We ran DFT-r2SCAN on a neutral V_Te center in AgMgZnAlTe₄ (I-4) (in the tellurium-rich limit) and found that its energy of formation is 2.9 eV.
When the zirconium platinum carbide Zr₄PtC₃ (P6₃/mmc) is calculated with DFT-r2SCAN, the volume is 15 Å3/atom.
When Ag₂SiTe₂Se (Cmc2₁) is calculated with DFT-HSE06, the theoretical band-gap energy is 1.1 eV.
When the potassium zinc selenide K₂Zn₃Se₄ (P-4m2) is calculated with r2SCAN+rVV10, the volume is 25 Å3/atom.